Relaxed structures from a DFT study of Co(tmeda)Cl2 adsorbed on Si-terminated CoSi2(111) precovered with 8.1 Cl per nm²

They can include metastable forms and reference structures, such as a clean host or a free molecule. Learned potentials proposed many of the starting structures, and made any amorphous part.

A slab (C6Cl14Co49H16N2Si96, net moment 1.6 μB), relaxed in rev-vdW-DF2 with the first 72 atoms held:
183
Lattice="13.1029 0 0 -6.5515 11.3475 0 0 0 32.5" pbc="T T F"
Si 4.368 0 6
Si 10.919 0 6
Si 1.092 1.891 6
Si 7.643 1.891 6
Si -2.184 3.783 6
Si 4.368 3.783 6
Si 1.092 5.674 6
Si 7.643 5.674 6
Si -2.184 7.565 6
Si 4.368 7.565 6
Si -5.46 9.456 6
Si 1.092 9.456 6
Co 2.184 0 6.772
Co 8.735 0 6.772
Co -1.092 1.891 6.772
Co 5.46 1.891 6.772
Co 2.184 3.783 6.772
Co 8.735 3.783 6.772
Co -1.092 5.674 6.772
Co 5.459 5.674 6.772
Co -4.368 7.565 6.772
Co 2.184 7.565 6.772
Co -1.092 9.456 6.772
Co 5.459 9.456 6.772
Si 0 0 7.544
Si 6.551 0 7.544
Si 3.276 1.891 7.544
Si 9.827 1.891 7.544
Si 0 3.783 7.544
Si 6.551 3.783 7.544
Si -3.276 5.674 7.544
Si 3.276 5.674 7.544
Si 0 7.565 7.544
Si 6.551 7.565 7.544
Si -3.276 9.456 7.544
Si 3.276 9.456 7.544
Si 2.184 0 9.088
Si 8.735 0 9.088
Si -1.092 1.891 9.088
Si 5.46 1.891 9.088
Si 2.184 3.783 9.088
Si 8.735 3.783 9.088
Si -1.092 5.674 9.088
Si 5.459 5.674 9.088
Si -4.368 7.565 9.088
Si 2.184 7.565 9.088
Si -1.092 9.456 9.088
Si 5.459 9.456 9.088
Co 0 0 9.861
Co 6.551 0 9.861
Co 3.276 1.891 9.861
Co 9.827 1.891 9.861
Co 0 3.783 9.861
Co 6.551 3.783 9.861
Co -3.276 5.674 9.861
Co 3.276 5.674 9.861
Co 0 7.565 9.861
Co 6.551 7.565 9.861
Co -3.276 9.456 9.861
Co 3.276 9.456 9.861
Si 4.368 0 10.633
Si 10.919 0 10.633
Si 1.092 1.891 10.633
Si 7.643 1.891 10.633
Si -2.184 3.783 10.633
Si 4.368 3.783 10.633
Si 1.092 5.674 10.633
Si 7.643 5.674 10.633
Si -2.184 7.565 10.633
Si 4.368 7.565 10.633
Si -5.46 9.456 10.633
Si 1.092 9.456 10.633
Si 0.001 0.002 12.135
Si 6.552 0.001 12.134
Si 3.276 1.892 12.134
Si 9.829 1.893 12.134
Si 0.001 3.783 12.135
Si 6.553 3.784 12.134
Si -3.275 5.675 12.135
Si 3.276 5.675 12.134
Si 0.001 7.567 12.135
Si 6.552 7.566 12.134
Si -3.275 9.457 12.135
Si 3.276 9.458 12.134
Co 4.372 0.009 13.019
Co 10.924 0.011 13.017
Co 1.098 1.9 13.02
Co 7.649 1.9 13.018
Co -2.177 3.792 13.018
Co 4.373 3.792 13.019
Co 1.097 5.683 13.018
Co 7.649 5.683 13.018
Co -2.178 7.574 13.018
Co 4.372 7.575 13.018
Co -5.454 9.465 13.019
Co 1.097 9.466 13.019
Si 5.458 1.888 13.543
Si 12.011 1.888 13.549
Si 2.182 3.78 13.547
Si 8.735 3.779 13.546
Si -1.093 5.671 13.548
Si 5.457 5.671 13.547
Si 2.181 7.563 13.548
Si 8.735 7.562 13.547
Si -1.094 9.453 13.55
Si 5.457 9.455 13.545
Si 2.183 11.345 13.548
Si -4.369 11.344 13.55
Si 0.656 1.135 15.296
Si 7.207 1.134 15.289
Si 3.931 3.025 15.289
Si 10.484 3.027 15.292
Si 0.656 4.918 15.292
Si 7.208 4.917 15.287
Si -2.618 6.809 15.291
Si 3.929 6.811 15.288
Si 0.655 8.701 15.295
Si 7.207 8.702 15.288
Si -2.622 10.589 15.294
Si 3.93 10.595 15.293
Co 5.012 1.116 15.604
Co 11.566 1.12 15.613
Co 1.739 3.01 15.611
Co 8.29 3.009 15.61
Co -1.537 4.901 15.612
Co 5.014 4.901 15.615
Co 1.737 6.793 15.612
Co 8.29 6.791 15.611
Co -1.538 8.683 15.613
Co 5.011 8.687 15.605
Co -4.814 10.575 15.614
Co 1.738 10.575 15.612
Si 2.827 1.112 16.627
Si 9.377 1.112 16.629
Si -0.449 3.003 16.629
Si 6.102 2.999 16.603
Si 2.825 4.895 16.618
Si 9.378 4.895 16.616
Si -0.45 6.785 16.629
Si 6.101 6.791 16.593
Si -3.727 8.674 16.627
Si 2.826 8.677 16.627
Si -0.451 10.568 16.628
Si 6.1 10.567 16.627
Cl 2.852 1.154 18.701
Cl 9.402 1.152 18.701
Cl -0.426 3.042 18.7
Cl 6.129 2.97 18.687
Cl 2.819 4.94 18.702
Cl 9.427 4.932 18.701
Cl -0.429 6.826 18.701
Cl 6.127 6.896 18.673
Cl -3.701 8.718 18.703
Cl 2.851 8.714 18.7
Cl -0.429 10.6 18.698
Cl 6.123 10.612 18.698
H 7.296 5.064 20.447
H 4.822 4.53 20.601
H 5.144 6.166 21.194
H 8.313 7.005 21.163
C 6.819 4.819 21.408
C 5.34 5.102 21.387
H 7.015 3.757 21.611
H 6.701 7.491 21.773
H 3.852 2.995 22.034
H 9.404 5.007 22.019
C 7.653 7.021 22.047
H 2.783 5.174 22.123
N 7.429 5.621 22.514
H 5.497 2.759 22.706
N 4.781 4.771 22.734
C 4.552 3.302 22.83
C 8.738 5.034 22.899
C 3.483 5.469 22.924
H 3.644 6.554 22.881
H 8.108 7.596 22.859
H 8.585 4.014 23.272
H 9.184 5.646 23.689
H 4.141 3.068 23.815
H 3.073 5.199 23.902
Co 6.134 5.478 24.045
Cl 7.168 6.926 25.215
Cl 5.17 4.56 25.706

A slab (C6Cl14Co49H16N2Si96, net moment 3.4 μB), relaxed in rev-vdW-DF2 with the first 72 atoms held:
183
Lattice="13.1029 0 0 -6.5515 11.3475 0 0 0 32.5" pbc="T T F"
Si 4.368 0 6
Si 10.919 0 6
Si 1.092 1.891 6
Si 7.643 1.891 6
Si -2.184 3.783 6
Si 4.368 3.783 6
Si 1.092 5.674 6
Si 7.643 5.674 6
Si -2.184 7.565 6
Si 4.368 7.565 6
Si -5.46 9.456 6
Si 1.092 9.456 6
Co 2.184 0 6.772
Co 8.735 0 6.772
Co -1.092 1.891 6.772
Co 5.46 1.891 6.772
Co 2.184 3.783 6.772
Co 8.735 3.783 6.772
Co -1.092 5.674 6.772
Co 5.459 5.674 6.772
Co -4.368 7.565 6.772
Co 2.184 7.565 6.772
Co -1.092 9.456 6.772
Co 5.459 9.456 6.772
Si 0 0 7.544
Si 6.551 0 7.544
Si 3.276 1.891 7.544
Si 9.827 1.891 7.544
Si 0 3.783 7.544
Si 6.551 3.783 7.544
Si -3.276 5.674 7.544
Si 3.276 5.674 7.544
Si 0 7.565 7.544
Si 6.551 7.565 7.544
Si -3.276 9.456 7.544
Si 3.276 9.456 7.544
Si 2.184 0 9.088
Si 8.735 0 9.088
Si -1.092 1.891 9.088
Si 5.46 1.891 9.088
Si 2.184 3.783 9.088
Si 8.735 3.783 9.088
Si -1.092 5.674 9.088
Si 5.459 5.674 9.088
Si -4.368 7.565 9.088
Si 2.184 7.565 9.088
Si -1.092 9.456 9.088
Si 5.459 9.456 9.088
Co 0 0 9.861
Co 6.551 0 9.861
Co 3.276 1.891 9.861
Co 9.827 1.891 9.861
Co 0 3.783 9.861
Co 6.551 3.783 9.861
Co -3.276 5.674 9.861
Co 3.276 5.674 9.861
Co 0 7.565 9.861
Co 6.551 7.565 9.861
Co -3.276 9.456 9.861
Co 3.276 9.456 9.861
Si 4.368 0 10.633
Si 10.919 0 10.633
Si 1.092 1.891 10.633
Si 7.643 1.891 10.633
Si -2.184 3.783 10.633
Si 4.368 3.783 10.633
Si 1.092 5.674 10.633
Si 7.643 5.674 10.633
Si -2.184 7.565 10.633
Si 4.368 7.565 10.633
Si -5.46 9.456 10.633
Si 1.092 9.456 10.633
Si 0.001 0.001 12.134
Si 6.552 0.001 12.135
Si 3.277 1.893 12.134
Si 9.828 1.893 12.134
Si 0.001 3.785 12.135
Si 6.552 3.784 12.135
Si -3.275 5.676 12.135
Si 3.276 5.676 12.135
Si 0 7.566 12.135
Si 6.552 7.566 12.135
Si -3.275 9.457 12.134
Si 3.277 9.457 12.135
Co 4.373 0.01 13.018
Co 10.925 0.009 13.017
Co 1.098 1.901 13.017
Co 7.649 1.901 13.017
Co -2.178 3.792 13.018
Co 4.372 3.793 13.018
Co 1.096 5.684 13.02
Co 7.648 5.684 13.018
Co -2.179 7.575 13.02
Co 4.373 7.575 13.019
Co -5.454 9.465 13.019
Co 1.098 9.465 13.019
Si 5.457 1.889 13.547
Si 12.011 1.889 13.545
Si 2.181 3.781 13.548
Si 8.734 3.781 13.547
Si 5.458 5.672 13.548
Si 2.182 7.563 13.55
Si -1.093 9.454 13.547
Si 5.459 9.453 13.549
Si -4.369 11.345 13.545
Si 2.183 11.345 13.546
Si -1.094 5.672 13.551
Si 8.734 7.562 13.551
Si 0.657 1.136 15.29
Si 7.206 1.136 15.287
Si 3.93 3.029 15.29
Si 10.485 3.029 15.29
Si 0.655 4.92 15.296
Si 7.208 4.921 15.291
Si -2.62 6.811 15.298
Si 3.931 6.81 15.295
Si 0.655 8.7 15.294
Si 7.207 8.7 15.296
Si -2.621 10.592 15.292
Si 3.933 10.591 15.29
Co 5.012 1.121 15.612
Co 11.568 1.119 15.606
Co 1.737 3.012 15.61
Co 8.29 3.011 15.609
Co -1.538 4.903 15.615
Co 5.013 4.902 15.611
Co 1.738 6.794 15.614
Co 8.29 6.793 15.615
Co -1.537 8.685 15.608
Co 5.014 8.684 15.612
Co -4.814 10.574 15.607
Co 1.738 10.576 15.611
Si 2.823 1.112 16.615
Si 9.381 1.114 16.603
Si -0.45 3.002 16.627
Si 6.103 3.005 16.609
Si 2.826 4.894 16.629
Si 9.376 4.892 16.63
Si -0.45 6.787 16.634
Si 6.101 6.785 16.63
Si -3.726 8.678 16.633
Si 2.826 8.678 16.626
Si -0.449 10.572 16.617
Si 6.101 10.569 16.627
Cl 2.811 1.141 18.688
Cl 9.431 1.163 18.679
Cl -0.427 3.046 18.697
Cl 6.13 3.066 18.692
Cl 2.849 4.929 18.701
Cl 9.399 4.933 18.702
Cl -0.429 6.841 18.7
Cl 6.126 6.827 18.7
Cl -3.691 8.725 18.698
Cl 2.85 8.709 18.7
Cl -0.456 10.584 18.697
Cl 6.122 10.606 18.698
H 5.048 0.996 20.731
H 7.207 1.164 20.704
H 1.331 10.351 20.906
H 4.168 2.489 21.18
H 2.977 10.986 21.23
H 8.532 2.136 21.365
C 4.519 1.507 21.542
C 7.63 1.558 21.639
H 6.361 3.312 21.695
C 2.031 10.654 21.692
H 3.661 0.889 21.832
Cl -1.262 9.582 22.225
C 6.626 2.457 22.344
H 2.227 9.793 22.344
N 7.99 0.398 22.502
N 5.406 1.689 22.718
H 9.891 1.152 23.079
H 7.056 2.867 23.27
Co -0.394 11.183 23.348
H 4.333 3.385 23.429
C 8.957 0.798 23.55
C 4.659 2.391 23.783
H 3.776 1.799 24.052
H 8.54 1.591 24.181
H 2.619 11.282 24.19
H 5.292 2.499 24.671
Cl -0.246 11.169 25.488

A slab (C6Cl14Co49H16N2Si96, net moment 1.9 μB), relaxed in rev-vdW-DF2 with the first 72 atoms held:
183
Lattice="13.1029 0 0 -6.5515 11.3475 0 0 0 32.5" pbc="T T F"
Si 4.368 0 6
Si 10.919 0 6
Si 1.092 1.891 6
Si 7.643 1.891 6
Si -2.184 3.783 6
Si 4.368 3.783 6
Si 1.092 5.674 6
Si 7.643 5.674 6
Si -2.184 7.565 6
Si 4.368 7.565 6
Si -5.46 9.456 6
Si 1.092 9.456 6
Co 2.184 0 6.772
Co 8.735 0 6.772
Co -1.092 1.891 6.772
Co 5.46 1.891 6.772
Co 2.184 3.783 6.772
Co 8.735 3.783 6.772
Co -1.092 5.674 6.772
Co 5.459 5.674 6.772
Co -4.368 7.565 6.772
Co 2.184 7.565 6.772
Co -1.092 9.456 6.772
Co 5.459 9.456 6.772
Si 0 0 7.544
Si 6.551 0 7.544
Si 3.276 1.891 7.544
Si 9.827 1.891 7.544
Si 0 3.783 7.544
Si 6.551 3.783 7.544
Si -3.276 5.674 7.544
Si 3.276 5.674 7.544
Si 0 7.565 7.544
Si 6.551 7.565 7.544
Si -3.276 9.456 7.544
Si 3.276 9.456 7.544
Si 2.184 0 9.088
Si 8.735 0 9.088
Si -1.092 1.891 9.088
Si 5.46 1.891 9.088
Si 2.184 3.783 9.088
Si 8.735 3.783 9.088
Si -1.092 5.674 9.088
Si 5.459 5.674 9.088
Si -4.368 7.565 9.088
Si 2.184 7.565 9.088
Si -1.092 9.456 9.088
Si 5.459 9.456 9.088
Co 0 0 9.861
Co 6.551 0 9.861
Co 3.276 1.891 9.861
Co 9.827 1.891 9.861
Co 0 3.783 9.861
Co 6.551 3.783 9.861
Co -3.276 5.674 9.861
Co 3.276 5.674 9.861
Co 0 7.565 9.861
Co 6.551 7.565 9.861
Co -3.276 9.456 9.861
Co 3.276 9.456 9.861
Si 4.368 0 10.633
Si 10.919 0 10.633
Si 1.092 1.891 10.633
Si 7.643 1.891 10.633
Si -2.184 3.783 10.633
Si 4.368 3.783 10.633
Si 1.092 5.674 10.633
Si 7.643 5.674 10.633
Si -2.184 7.565 10.633
Si 4.368 7.565 10.633
Si -5.46 9.456 10.633
Si 1.092 9.456 10.633
Si 6.564 0.013 12.18
Si 3.286 1.883 12.163
Si 9.822 1.904 12.179
Si -0.017 3.795 12.159
Si 6.598 3.762 12.199
Si 3.286 5.643 12.176
Si -3.265 5.697 12.182
Si 6.541 7.529 12.17
Si -0.018 7.595 12.186
Si -3.297 9.442 12.175
Si 3.283 9.476 12.174
Si 6.547 11.314 12.159
Co 10.94 0.024 12.945
Co 1.079 1.882 12.872
Co 1.072 5.675 12.919
Co 4.357 7.554 12.936
Co 7.607 9.401 12.948
Co -2.183 11.34 12.908
Co 7.672 1.861 13.05
Co 4.411 3.733 12.954
Co -2.184 3.81 12.971
Co 7.676 5.689 12.995
Co -2.2 7.602 13.006
Co 1.109 9.492 12.977
Si 2.192 3.77 13.613
Si 2.169 7.566 13.634
Si -4.388 11.318 13.622
Si -1.087 1.923 13.69
Si 5.464 5.649 13.668
Si -1.103 5.731 13.742
Si 5.405 9.431 13.726
Si 5.482 1.834 13.78
Si 8.738 3.785 13.763
Si -4.368 7.583 13.829
Si -1.068 9.491 13.752
Si 2.236 11.333 13.804
Si 1.083 1.873 15.101
Si 11.032 0.077 15.185
Si -2.105 3.818 15.235
Si 1.075 5.593 15.196
Si 4.317 7.475 15.248
Si 7.487 9.418 15.206
Si -2.326 11.303 15.18
Si 4.389 3.639 15.263
Si 7.61 5.694 15.3
Si -2.212 7.745 15.336
Si 1.132 9.458 15.312
Si 7.717 1.81 15.381
Co 2.208 3.704 15.888
Co 2.118 7.431 15.885
Co -4.483 11.303 15.901
Co 5.436 5.556 15.951
Co 5.526 1.67 16.143
Co -1.014 1.955 16.063
Co 8.757 3.822 16.071
Co -1.104 5.791 16.064
Co 5.241 9.423 16.07
Co -1.016 9.654 16.052
Co 2.445 11.185 16.174
Co 8.583 7.738 16.261
Si -3.289 5.781 16.491
Si 0.039 0.05 16.631
Si 3.123 1.797 16.586
Si 0.137 3.796 16.618
Si 9.953 1.975 16.679
Si 6.524 3.735 16.706
Si 3.238 5.594 16.687
Si 6.359 7.473 16.746
Si 0.047 7.696 16.773
Si 3.113 9.092 16.927
Si 0.308 11.29 16.944
Si -4.099 9.763 17.444
Cl -2.062 9.658 18.053
Cl 5.763 10.18 18.167
Cl 9.743 0.569 18.27
Cl 4.381 1.611 18.271
Cl -0.195 1.857 18.326
Cl 9.508 3.564 18.305
Cl -0.636 4.949 18.251
Cl -3.841 6.742 18.326
Co 4.612 5.285 18.496
Cl 6.465 3.876 18.907
Cl 5.965 7.161 18.916
Cl 0.114 7.81 18.891
Cl 3.083 8.987 19.041
Cl 0.348 11.329 19.062
H 1.726 5.415 19.423
Cl -4.654 9.792 19.51
H 2.682 3.199 19.714
H 2.677 6.859 19.855
C 2.39 5.855 20.174
N 3.594 5.002 20.325
C 3.073 3.634 20.647
H 5.015 2.667 20.772
H 1.845 5.92 21.136
H 4.626 6.595 21.25
H 5.453 0.477 21.298
N 3.526 1.306 21.27
C 4.051 2.666 21.304
H 2.212 3.781 21.325
H 1.452 1.722 21.393
C 4.408 5.536 21.441
H 5.354 4.987 21.524
H -2.418 10.686 21.66
C 4.492 0.365 21.817
H 1.946 0.108 21.925
C 2.235 1.167 21.929
H 4.253 2.986 22.354
H 3.854 5.454 22.394
H 4.662 0.519 22.908
H 2.259 1.518 22.988
